Simulation summary

crystal	symmetry	theory	result
Pt8AuB5	C2/m	DFT (r2SCAN)	plasma energy 3.92 eV; √⟨v_F²⟩ 6.27 ×10⁵ m/s; λ × ρ0 21.8 ×10⁻¹⁶ Ω m²; minimum unscreened plasma frequency 3.77 eV; plasma frequency along the direction where it is highest 4.14 eV; ρ × λ (best axis) 19.6 ×10⁻¹⁶ Ω m²
HoCo3Cu2	P6/mmm	DFT (r2SCAN)	average atomic basin volume of holmium from Bader analysis 15.2 Å^3; average atomic basin volume of cobalt from Bader analysis 14.0 Å^3; average atomic basin volume of copper from Bader analysis 13.1 Å^3
Ca8CuGa2	C2/m	DFT (r2SCAN)	mean atomic volume 30.6 Å³/atom
monoclinic SiAs	C2/m	r²SCAN+rVV10	CBM effective mass 0.40 m0